compound  symmetry  system  theory  surface energy [J/m²]
Sc8CoNi2  C2/m  (010) surface, ending in Sc8CoNi2 over Sc8CoNi2  DFT-r2SCAN  1.4